Formula & Symmetry & Theory & Calculated VBM–CBM gap [eV] \\
\hline
Sr3Fe2MoO9 & C2/m & HSE06 & 2.32 \\